Calculated properties

formula & space group & system & method & result \\
\hline
BaLa2HfO6 & R3 & - & MACE-MPA-0 (machine-learned potential) & lowest ω_opt(Γ) (< 0 if imaginary) 76.03 cm^-1 \\
Mg3GeSe4 & I-42m & in the Mg3SnSe4 lattice & DFT (PBEsol) & lowest ω_opt(Γ) (< 0 if imaginary) 63.32 cm^-1; mean high-frequency relative permittivity 6.143; long-wavelength refractive index n∞ averaged over polarisation directions 2.478; Δn (ne − no) -0.071 \\
B4PAsSb2 & R3m & +1% uniaxial strain along [11-20], other dimensions held & HSE06 hybrid DFT & lowest ω_opt(Γ) (< 0 if imaginary) 83.98 cm^-1 \\
Pt3P2 & P-4m2 & - & MACE-MPA-0 (machine-learned potential) & lowest ω_opt(Γ) (< 0 if imaginary) -71.92 cm^-1 \\
Ni2TaAl3 & Cmmm & - & HSE06 hybrid DFT & lowest ω_opt(Γ) (< 0 if imaginary) 103.2 cm^-1 \\
In3AlNSb3 & Amm2 & +1.5% shear strain between [010] and [001] & PET-OMAD-S (machine-learned potential) & lowest ω_opt(Γ) (< 0 if imaginary) 23.47 cm^-1 \\
chalcopyrite ZnGeP2 & I-42d & +1% biaxial strain in the (110) plane, other dimensions held & DFT (PBEsol) & lowest ω_opt(Γ) (< 0 if imaginary) 95.02 cm^-1 \\
CsScS2 & P-3m1 & - & PET-OMat-S+D3(BJ) (machine-learned potential) & lowest ω_opt(Γ) (< 0 if imaginary) 57.62 cm^-1; lattice thermal conductivity at 300 K, averaged over x, y and z 4.299 W/m-K; lattice contribution to the thermal conductivity normal to the c axis at 300 K 4.909 W/m-K; κL along the c axis at 300 K 3.078 W/m-K; direction-averaged lattice contribution to the thermal conductivity at 300 K with every element isotopically pure 4.307 W/m-K \\
Hf5Cr & P4/mmm & - & PET-OMat-S (machine-learned potential) & lowest ω_opt(Γ) (< 0 if imaginary) 48.93 cm^-1 \\
Co2Si & Fm-3m & -2% biaxial strain in the (001) plane & r2SCAN meta-GGA & lowest ω_opt(Γ) (< 0 if imaginary) 238.7 cm^-1 \\
ZrSSe & P21/m & (100) in-plane biaxial strain of +1.5% & rVV10 & lowest ω_opt(Γ) (< 0 if imaginary) 59.56 cm^-1 \\
HfSe3 & P21/m & +1.5% uniaxial strain along [010], other dimensions held & rVV10 & lowest ω_opt(Γ) (< 0 if imaginary) 40.60 cm^-1 \\
Ga4N3Sb & Pm & - & HSE06 hybrid DFT & lowest ω_opt(Γ) (< 0 if imaginary) 75.07 cm^-1 \\
Y3PdAg2 & P-3m1 & on the lattice of Y3PdZn2 & DFT (PBEsol) & lowest ω_opt(Γ) (< 0 if imaginary) 46.60 cm^-1 \\
fluorite-type platinum dialuminide & Fm-3m & - & PET-OMAD-S (machine-learned potential) & lowest ω_opt(Γ) (< 0 if imaginary) 239.7 cm^-1 \\
MgGa2Se2Te2 & C2 & - & r2SCAN+D3(BJ) & lowest ω_opt(Γ) (< 0 if imaginary) 62.16 cm^-1; mean high-frequency relative permittivity 6.859; long-wavelength refractive index n∞ averaged over polarisation directions 2.619 \\
Rb2SCl4IBr & I4 & in the K2SCl4IBr lattice & DFT (PBEsol) & lowest ω_opt(Γ) (< 0 if imaginary) 17.56 cm^-1; mean high-frequency relative permittivity 4.758; long-wavelength refractive index n∞ averaged over polarisation directions 2.181 \\
RbLiH2Cl4 & I422 & - & PBEsol+D3(BJ) & lowest ω_opt(Γ) (< 0 if imaginary) -175.6 cm^-1 \\
Li5Cu & P4/mmm & on the lattice of Ag5Cu & PET-OMAD-S (machine-learned potential) & lowest ω_opt(Γ) (< 0 if imaginary) 91.88 cm^-1 \\
PbGe2S2Se & Cmc21 & in the PbSn2S2Se lattice & PET-MAD-S 1.6 (machine-learned potential) & lowest ω_opt(Γ) (< 0 if imaginary) 34.59 cm^-1 \\
β-Sn & I41/amd & +1.5% uniaxial strain along [100] & optB88-vdW & lowest ω_opt(Γ) (< 0 if imaginary) 40.19 cm^-1 \\
TaPd & P4/nmm & -1.6% strain applied along the [100] axis & HISS & lowest ω_opt(Γ) (< 0 if imaginary) 142.5 cm^-1 \\
Rb2SrMgBi2 & P-4m2 & - & MACE-MPA-0 (machine-learned potential) & lowest ω_opt(Γ) (< 0 if imaginary) 46.90 cm^-1 \\
Nb10CoRh & C2/m & (100)-plane biaxial strain: +3%, cell clamped out of plane & r2SCAN meta-GGA & lowest ω_opt(Γ) (< 0 if imaginary) -62.29 cm^-1 \\
AgHSe & Aem2 & - & optB88-vdW & lowest ω_opt(Γ) (< 0 if imaginary) 48.12 cm^-1 \\
Al4NAs2Bi & I-4 & - & DFT (PBEsol) & lowest ω_opt(Γ) (< 0 if imaginary) 79.50 cm^-1 \\
Ba2MgO3 & Immm & - & DFT (PBEsol) & lowest ω_opt(Γ) (< 0 if imaginary) -218.6 cm^-1; mean high-frequency relative permittivity 4.458; long-wavelength refractive index n∞ averaged over polarisation directions 2.111 \\
Ga3Al2N4P & R3m & (10-10) in-plane biaxial strain of -1% & r2SCAN meta-GGA & lowest ω_opt(Γ) (< 0 if imaginary) 69.91 cm^-1 \\
MgHg2Zn2S5 & Imm2 & - & r2SCAN meta-GGA & lowest ω_opt(Γ) (< 0 if imaginary) 12.52 cm^-1 \\
TaCoGe & P4/nmm & -0.75% strain applied along the [001] axis & SevenNet-l3i5 (machine-learned potential) & lowest ω_opt(Γ) (< 0 if imaginary) 75.13 cm^-1 \\
Rb2TeO2F4 & I4/m & - & r2SCAN+D3(BJ) & lowest ω_opt(Γ) (< 0 if imaginary) 44.56 cm^-1; mean high-frequency relative permittivity 2.162; long-wavelength refractive index n∞ averaged over polarisation directions 1.470; Δn (ne − no) 0.043 \\
Al4NP2Sb & P-4m2 & -1.6% biaxial strain in the (110) plane & DFT (PBEsol) & lowest ω_opt(Γ) (< 0 if imaginary) 51.95 cm^-1 \\